First-principles data

When the Ti-C pair (Ti on Rh's site and interstitial C) in Rh (Fm-3m) (108-site supercell, 4.27 Å apart, sharing 1 host neighbour, C beside 6 Rh) is calculated with r²SCAN, the d_min(C-Rh) is 2.00 Å.